Computed values

According to r2SCAN, O in place of N in the a-ZrO2 stack between TiN(001) electrodes, with an added 5.2 O/nm² (depth in electrode 4.3 Å (from interface 1), coordination 6 Ti, sheet density 8.6×10¹³ cm⁻²) (remark: one site in one model) has a shortest bond distance from the O atom, to a neighboring Ti of 2.19 Å and a Bader effective charge of the O atom (negative = electrons gained) of -1.47 e. At the r2SCAN level, interstitial O in a stack of orthorhombic Hf0.5Zr0.5O2 between TiN(111) electrodes (N = 6.3×10¹³ cm⁻², inside the electrode at 2.6 Å from interface 1) (remark: one site in one model; only metastable here) shows a shortest bond distance from the O atom, to a neighboring Ti of 1.9 Å and a Bader effective charge of the O atom (negative = electrons gained) of -1.19 e.